- an O vacancy with 2 N in place of 2 O beside it near the interface of amorphous SiO2 on amorphous InGaZnO4 (model 2), 6.6 Å into the amorphous InGaZnO4 from interface 1: r2SCAN meta-GGA (remark: one site in one model; a metastable level in HSE06; the glass itself may hold the carrier; the same calculation in HSE06 missed its lab check) (+1/0) charge transition level above the a-InGaZnO4 VBM 0.40 eV